Calculations on the reaction O-H* + MoO2Cl2 → O-MoO2Cl* + HCl at a full inhibitor layer of bis(dimethylamino)dimethylsilane (bound by SiMe2(NMe2)2 + 2 H* → SiC4H13N* + C2H7N; 2.0 per nm²), less one molecule per cell, on model native oxide of W: a-WO3, 4.1 OH nm⁻² (surface cell area 1.46 nm², p = 10 Pa) with transition-state theory on ωB97M-V//r2SCAN+rVV10 (remark: not checked against measurements; from a constrained structure, not a true saddle; one patch of a glass that a learned potential made; with estimated vibrations) yield a log10 of the site-normalised net rate (s⁻¹) at 250 °C, parallel reactions not considered of 4.1, a log10 of the site-normalised net rate (s⁻¹) at 400 °C, parallel reactions not considered of 3.4 and a log10 of the site-normalised net rate (s⁻¹) at 550 °C, parallel reactions not considered of 2.7.
With LDA on r2SCAN geometries, we obtain for glide on (111) with slip vector 1/2[1-10] in cubic BN (boron nitride) in F-43m (shuffle-type slip, 2×10²⁰ h⁺/cm³ of free carriers) (remark: not checked against measurements) an unstable SFE with out-of-plane relaxation only of 7315 mJ/m².
With DFT-PBEsol, we obtain for Ga-substituted Pbca Hf0.5Zr0.5O2 (antipolar orthorhombic), Ga/(all cations) = 6.25%, compensating O vacancy site fraction = 1.56% (lattice-matched to the polar phase's (001) plane under -3% biaxial strain, own minimum-energy orientation, cation disorder from a single Hf15Zr15Ga2O63 SQS) (remark: not checked against measurements) a pseudocubic short-axis length of 4.872 Å, an intermediate axis length of the pseudocubic unit cell of 5.078 Å and a pseudocubic long-axis length of 5.261 Å.
With r2SCAN on r2SCAN+rVV10 geometries, we obtain for a C atom (bonded to 3 H and C) of intact adsorbed BuNH2 on clean Ru(0001) (areal coverage of 0.99 per square nanometer) an initial-state Bader charge of C (no core hole) of 0.04 e, a Bader atomic charge q(C) in the core-hole final state, hole charge counted of -1.14 e and an increase in the adsorbate's Bader electron population with the core hole (an overestimate of the charge transfer) of 0.35.
Calculations on CH3CH* dissociation into CH3* and CH* on Mo(111) with optB88-vdW//rev-vdW-DF2 (remark: the same calculation in rev-vdW-DF2 missed its lab check) yield an activation energy (E_a) relative to the adsorbed reactant state of 0.85 eV.
Calculations on Zn-doped m-Hf0.5Zr0.5O2 (P21/c), 6.25 cat% Zn, with 3.12% compensating O vacancies (zero pressure, one Hf15Zr15Zn2O62 SQS) with DFT (LDA) (remark: not checked against measurements) yield a direction-averaged optical permittivity of 5.04.
With DFT-r2SCAN, we obtain for HfO2 (polar orthorhombic, No. 29) doped with V on 6.25% of cation sites and N on 3.12% of anion sites (σ = 0, Hf30V2O62N2 SQS (one configuration), homogeneous P reversal through P4_2/nmc) (remark: the same calculation in r2SCAN+rVV10 missed its lab check; real films switch at far lower fields) an E_c (intrinsic, max. path slope, forward) of 11.9 MV/cm and an intrinsic E_c from the steepest slope of the path (backward) of 20.8 MV/cm.
With HISS, we obtain for Mg at an interstitial site (Mg_i) in Si (elemental silicon) (spin state with total moment 0 μB for defect charge +2 and 1 μB for defect charge +1) (remark: depends on the cell's size; such values missed their lab check) a vertical transition energy for radiative electron capture, initial charge state +2 of 0.25 eV, a vertical electron photoionization energy of the defect in charge state +1 of 0.26 eV, a vertical photoluminescence energy for hole capture at charge +1 of 1.16 eV and a vertical photoionization energy for hole emission from charge state +2 of 1.17 eV.
With DD-RSH-CAM, we obtain for Zn on Mo's site in 3R-MoS2 in R3m a (0/-) thermodynamic transition level above the valence band edge of 0.18 eV, a (0/-) thermodynamic transition level below the conduction band edge of 1.20 eV, a (-/2-) thermodynamic transition level above the valence band edge of 0.87 eV and a (-/2-) thermodynamic transition level below the conduction band edge of 0.52 eV.
With harmonic transition-state theory on optB88-vdW//rev-vdW-DF2, we obtain for the reaction (Cp)* → cyclo[CCHCHCHCH]* + H* on Al/Ni-terminated NiAl(110) precovered with 12.8 Al per nm² (cell cross-section 0.94 nm^2) (remark: the same calculation in rev-vdW-DF2 missed its lab check on clean surfaces' barriers) a log10 of the reverse rate coefficient in s⁻¹ per surface site at 300 °C, for unit coverages of the reacting species of 3.9.
With DFT-PBEsol, we obtain for wurtzite AlN with B on 4.17% of the cation sites ((0001) film at -3% biaxial strain, one quasi-random Al46B2N48 cell) (remark: not checked against measurements) a low-frequency dielectric constant for E ⊥ c, clamped cell of 7.98 and a κ_33 (static, fixed strain) of 9.43.
With DD-r2SCAN, we obtain for Sb incorporated on the Si sublattice (Sb_Si) in beta-trisilicon tetranitride (energetically preferred configuration in each charge state) (remark: not checked against measurements) a relaxation volume ΔV_rel of the -1 charge state, Fermi energy at the valence band edge of 8.8 Å³, a charge-state -1 relaxation volume, Fermi level pinned to the conduction band edge of 6.5 Å³, a slope of defect formation energy vs. (001) biaxial tensile strain, charge state -1, Fermi level at VBM of -347 meV/%, a dE_f/dε for uniaxial stress ∥ [100] (ε > 0 in tension, q = -1, E_F = E_VBM, min. over orientations) of -251 meV/% and a maximum strain derivative of the defect formation energy over orientations, uniaxial tension along [100], charge state -1, Fermi level at the VBM of 28 meV/%.